monoclinic CdHg₂O₂ (space group C2/m) by r2SCAN => formation energy -0.66 eV atom⁻¹
monoclinic Au₄HgP₄Pb (space group P2₁/m) by r2SCAN+rVV10 => formation energy -0.16 eV atom⁻¹
cubic CdCsCu₃F₁₂ (space group P2₁3) by r2SCAN => formation energy -1.99 eV atom⁻¹
LiMg6NiO8 (space group P4/mmm) by r2SCAN => formation energy -2.59 eV atom⁻¹
Rb3Sb7 (space group R-3) by r2SCAN+rVV10 => formation energy -0.30 eV atom⁻¹
orthorhombic CaO₄S (space group Cmce) by r2SCAN => formation energy -2.38 eV atom⁻¹ [expt.: CaO4S (Cmcm): formation enthalpy -1432.7 kJ/mol (298 K)]
MnAsO4·H2O (space group C2/c) by PBEsol => formation energy -1.33 eV atom⁻¹
orthorhombic Co₈H₃ (space group Pbam) by r2SCAN => formation energy 0.06 eV atom⁻¹